Simulation summary

## Sr<sub>2</sub>HfPtO<sub>6</sub> (space group C2/m, monoclinic), +3% biaxial strain in the (001) plane
GAM results
computed smallest direct gap: 1.691 eV

## chalcopyrite MgSiAs2 (space group I-42d)
DFT-LDA results
remark: doubtful
mean electronic relative permittivity: 10.34
long-wavelength refractive index (mean over directions): 3.216